| Formula | Space group | Theory | Result |
|---|---|---|---|
| yttrium scandium indium nitride (YScIn2N4) | P4mm | DFT (PBE) | computed band-gap energy 0.64 eV |
| BaAu2 | P6/mmm | optB88-vdW | electronic density of states near the Fermi level (within about 0.2 eV) 0.321 states/eV per atom; average Fermi velocity 6.257 10⁵ m/s |